Calculated properties

Crystal	Symmetry	Theory	Hill-averaged shear modulus GH [GPa]	Hill Young's modulus EH [GPa]	VRH Poisson's ratio	Isotropic aggregate VP [km s⁻¹]	Speed of sound (shear waves, polycrystal) [km s⁻¹]	Debye characteristic temperature from elastic data [K]
Hg4STe2Se	Pmm2, no. 25	Stillinger-Weber (force field)	16.00	43.24	0.352	2.938	1.405	151.5